DFT results

compound	space group	theory	U–Cl nearest-neighbor distance [angstrom]	K–Cl nearest-neighbor distance [angstrom]	K–I nearest-neighbor distance [angstrom]
UK$_3$I$_2$Cl$_6$	C2/m	r2SCAN+U	2.53	3.26	3.37